Calculations on ZrRu2Si2 (space group I4/mmm) with PET-OMAD-S (machine-learned potential) yield a bulk modulus of 189 GPa.

With PET-OMat-S (machine-learned potential), we obtain for LiCuAl2Se4 (space group I-4) a bulk modulus of 50 GPa.